Calculated properties

1. amorphous indium gallium zinc oxide with an atomic ratio of In:Ga:Zn = 4:1:1, O atom (bonded to 2 In and 1 Ga; to 3 In and 1 Ga without the defect; 3.41 Å from the defect) at an O vacancy (charge +2; the missing O was bonded to 3 In and 2 Zn; nearest metals In at 2.3 Å, Zn at 2.5 Å, In at 2.5 Å, Zn at 2.5 Å and In at 2.6 Å): LAK on r2SCAN geometries (remark: such values missed their lab check; a learned potential made the glass; includes a lasting rearrangement of the glass) quadrupole coupling C_Q of ¹⁷O -3.07 MHz